Crystal & Space group & System & Functional & Remark & Result \\
\hline
otherwise Cl-covered Si(001)-2×1 & - & reaction SbCl3(g) → SbCl2* + Cl* (dissociative adsorption) at the two atoms of one dimer (bare Si and bare Si), 2.36 nm² cell & rev-vdW-DF2//r²SCAN+rVV10 & not checked against measurements & binding energy before reaction (negative if bound) -0.40 eV; E_rxn (product vs. separated reactants) -2.36 eV \\
amorphous HfO2 with 6.7 OH/nm² & - & reaction O-H* + MoCl5 → O-MoCl4* + HCl, 1.19 nm² surface unit cell, gas-phase pressure of 10 Pa & transition-state theory on optB88-vdW//r²SCAN+rVV10 & r2SCAN+rVV10 missed its lab check on sticking probabilities; one patch of a glass that a learned potential made; other bonds change too; the saddle may be that of another motion; with estimated vibrations & decadic logarithm of the reverse reaction rate constant, k in s⁻¹, at 250 °C 10.5 \\
Mo3Si & Pm-3n & freestanding 0.43 nm (100) film, 3-atomic-layer slab, Mo/Si termination on both surfaces, T = 300 K, transport along the higher-conductivity in-plane <100> direction & RPBE on rescaled r²SCAN geometries & not checked against measurements & Sharvin conductance per unit width 5.18 G₀/nm; ballistic Landauer conductance per cross-sectional area G/A 0.931 ×10¹⁵ S/m²; bulk-normalized ballistic conductance per area 1.16; electrical conductivity normalized to the bulk value for the same constant relaxation time 0.923; percentage of ballistic conductance carried by majority-spin electrons 44 % \\
gas-phase dissociative electron attachment e⁻ + nBu → nPr⁻ + CH2 & - & parent molecule: butyl radical & r²SCAN-D4//ωB97X-D3(BJ) & not checked against measurements & minimum energy thermochemically required for the reaction at 0 K 4.16 eV \\